Computed values

Q: What does CCSD(T)//ωB97X-D3(BJ) give for the gas-phase formation of Rh(C₂H₅)Cl₂ and Al(C₂H₅)₂Cl from RhCl₃ and Al(C₂H₅)₃ via ligand exchange (remark: not checked against measurements; a ground state's spin is unsure)?
A: The reaction enthalpy at 298 K is -216.2 kJ/mol.

Q: What does r2SCAN+rVV10 give for the reaction B-C + HF → B-F + H-C of one molecule with one B-C bond in SiBCN (amorphous, 8 at% H, model formula Si<sub>28</sub>B<sub>24</sub>N<sub>54</sub>C<sub>8</sub>H<sub>10</sub>) (at one 1.61 Å bond picked as typical, with the attacked B bonded to 2 N and 1 C, and the leaving C to 1 B and 3 Si at angles of 102°, 110° and 132° to the bond, at the transition state) (remark: the glass is a bond-switching model)?
A: The imaginary wavenumber with the rest of the glass held still is 818 cm-1, the distance from the attacked B to the leaving C is 1.88 Å, the distance from the attacked B to the molecule's F is 1.87 Å, the distance from the molecule's F to the transferred H is 1.24 Å and the distance from the leaving C to the transferred H is 1.30 Å.

Q: What does B3LYP-D4/C-PCM give for the second transition state in the aqueous cleavage of the Si-H bond of SiH2F-H by OH⁻ (3 further explicit waters, etchant at 1 mol/L, associative path; at this point: Si-H breaks and 2 H transfers)?
A: The Si-H distance (bond to the leaving group) is 1.960 Å and the magnitude of the imaginary frequency is 920 cm-1.

Q: What does DFT (r2SCAN) give for magnesium incorporated on the indium sublattice in wurtzite indium nitride (charge -1)?
A: The displacement of Mg from the lattice site is 0.01 Å.

Task: estimate the PBE0-D3(BJ)/SMD//B3LYP-D4 result for the H<sub>3</sub>PO<sub>4</sub>-assisted Si-O hydrolysis step in aqueous etching of SiO<sub>2</sub> (modeled by the Si(OSiH<sub>3</sub>)<sub>2</sub>(OH)-OSiH<sub>3</sub> cluster) (3 further explicit waters, etchant at 1 mol/L, associative path) (remark: this method missed its lab check; the change with temperature is unreliable).
Answer: log10 of the Eyring rate per bond in s⁻¹ (80 °C, 1 mol/L of etchant) 1.1 and log10 of the Eyring rate per bond in s⁻¹ (160 °C, 1 mol/L of etchant) 1.1

Q: What does RPBE give for molybdenum on a lattice site in cubic Co (cobalt) (Fm-3m) (remark: this method missed its lab check)?
A: The change in formation energy at a hydrostatic volume change of -1.5% is 80 meV, the change in formation energy at a hydrostatic volume change of +1.5% is -76 meV, the change in formation energy at -2% biaxial strain in the (111) plane is 163 meV, the change in formation energy at +2% biaxial strain in the (111) plane is -135 meV, the change in formation energy at -1% strain under uniaxial stress along [100] is 15 meV and the change in formation energy at +1% strain under uniaxial stress along [100] is -14 meV.

Q: What does r2SCAN+rVV10 give for the ligand transfer F* + TiCl4 → Cl* + TiFCl3, which hands Cl to a top Zr atom (originally bonded to 5 F and 3 O) on fluorinated monoclinic ZrO<sub>2</sub>(-111) surface at a F coverage of 18.0 nm⁻² (1.33 nm² cell) (remark: other bonds change too; the product has a lower form; the starting site has a lower form; the surface is metastable, as it has a lower form)?
A: The zero-point correction to the reaction energy (from the separated reactants to the separated products) is 0.00 eV.

Task: estimate the HSE06 on r2SCAN+rVV10 geometries result for Lu-substituted wurtzite GaN (25% cation-site substitution) (stress-free, one quasi-random Ga36Lu12N48 cell, uniform polarization reversal through the layered hexagonal structure).
Answer: calculated band gap (at the transition state) 2.32 eV

Q: What does LAK on r2SCAN geometries give for an O atom (bonded to 4 In; 2.87 Å from the defect) at an O vacancy holding one H (charge +1; as H on metal; the missing O was bonded to 3 In; nearest metals In at 1.6 Å, In at 2.2 Å, In at 2.4 Å, In at 3.1 Å and In at 3.8 Å) in In<sub>2</sub>O<sub>3</sub> in the amorphous state (remark: such values missed their lab check; a learned potential made the glass; includes a lasting rearrangement of the glass)?
A: The quadrupole coupling C_Q of ¹⁷O is 0.94 MHz.

Q: What does scalar-relativistic r2SCAN give for a neutral Br atom interacting with a neutral Cs atom in vacuum (lowest electronic state found, relative to the separate atoms) (remark: not checked against measurements)?
A: The interaction energy (2.2 Å apart) is 0.349 eV, the interaction energy (2.4 Å apart) is -2.149 eV and the interaction energy (2.6 Å apart) is -3.434 eV.

Q: What does HISS give for N on O's site in amorphous In-Zn oxide (In:Zn = 1:2) (at an O site originally bonded to Zn at 1.86 Å, Zn at 1.90 Å, Zn at 1.90 Å, Fermi level at the conduction band minimum, against ½N2 and ½O2) (remark: a learned potential made the glass; not checked against measurements, and a related check on crystals missed; a single hole may be bound too weakly; one site in one model)?
A: The formation energy (charge 0) is 4.59 eV.

Q: What does r2SCAN+rVV10 give for SiMe3(NEt2) adsorbed on dried amorphous SiO2, with strained, exposed Si and 1.4 free OH per nm² (coverage 0.69 per nm², intact) (remark: one small patch, and a learned potential made the glass; the surface is metastable, as it has a lower form)?
A: The shortest bond from adsorbate N to surface Si is 2.00 Å, the largest change in Si-N bond length on adsorption is 0.142 Å, the largest change in C-N bond length on adsorption is 0.068 Å and the largest change in Si-C bond length on adsorption is -0.017 Å.

Task: estimate the rev-vdW-DF2 result for Si-terminated IrSi(011) slab (axes b < a < c) carrying adsorbed SiCH₃.
Answer: shortest bond from adsorbate Si to surface Ir 2.41 Å, shortest bond from adsorbate Si to surface Si 2.57 Å, C-H bond length within the adsorbate 1.10 Å and C-Si bond length within the adsorbate 1.88 Å

Q: What does PBEsol on HSE06 geometries give for a complex of aluminum incorporated on the silicon sublattice and the carbon vacancy in 4H-silicon carbide (4H polytype, charge -2, spin 1/2, on the hexagonal site of Si and the quasi-cubic site of C, about Cs symmetry, nucleus: C with 4 Si at 1.85 to 1.91 Å, 3.73 Å from the atom with the most spin, mean of 2 alike)?
A: The isotropic ¹³C hyperfine coupling a is 2.09 MHz, the axial ¹³C hyperfine coupling b (A∥ = a + 2b) is 1.13 MHz and the net spin on the atom (in its Voronoi cell) is 0.010 electrons.

Task: estimate the rev-vdW-DF2 result for the reaction TaF5* + AlCl2* → TaF4* + AlCl2F* on Al-terminated Al3Ta(110) (remark: this method puts whole depositions too far uphill).
Answer: reaction energy (each species adsorbed separately) -0.85 eV

Task: estimate the B3LYP-D4/C-PCM result for the second transition state in the aqueous cleavage of the Si-N bond of SiF3-N(SiH3)2 (a cluster model of silicon nitride) by OH⁻ with N(CH3)4⁺ (3 further explicit waters, etchant at 1 mol/L, its parts already together, associative path; at this point: Si-N breaks and 2 H transfers).
Answer: Si-N distance (bond to the leaving group) 1.973 Å and magnitude of the imaginary frequency 634 cm-1